Computed values

crystal & symmetry & system & method & remark & result & observed \\
\hline
AlGaN2 & P3m1 & - & DFT-PBE & - & mean atomic volume 11.2 Å^3/atom & - \\
tetragonal PbTiO3 & P4mm & neutral Ti vacancy, 30-atom cell, from the pure elements & DFT-PBEsol & - & ΔE_f 13.17 eV & - \\
gallium phosphide (GaP) & I-4m2, no. 119 & Sn(Ga) center, 25% Sn doping, +2.4% biaxial strain in the (001) plane & DFT-PBE & - & lattice parameter a 3.985 angstrom; c-axis lattice parameter 5.685 angstrom; average distance from the dopant site to its 4 nearest neighbors 2.627 angstrom; relative variation of the volume per atom 5.424 % & - \\
MgCdGe2P4 & I-4, no. 82 & - & DFT-PBEsol & - & enthalpy of formation -0.19 eV atom⁻¹ & - \\
rock-salt zinc oxide(001) & Fm-3m, no. 225 & 6.5-Å-thick slab & DFT-PBE & - & ⟨d_NN⟩ 2.145 angstrom; film thickness measured between the outermost atomic centers 4.344 angstrom; shortest interatomic distance d_min 2.126 angstrom & - \\
pyrite-type osmium disulfide & - & - & DFT-PBEsol & doubtful: the average over energy may be far from the value at the Fermi level itself, and can even change the other way & D(E) averaged from about 0.4 eV below to about 0.4 eV above E_F 0.057 states/eV per atom & - \\
In2NP(11-20) & P3m1, no. 156 & 5.8-Å-thick slab & DFT-r2SCAN & - & conduction band minimum below the vacuum level 4.56 eV & - \\
galena (lead sulfide) & - & (110) face, 10.6-Å-thick slab & DFT-HSE06 & - & conduction band minimum below the vacuum level 4.14 eV & PbS (Fm-3m): electron affinity 4.6 eV (300 K) \\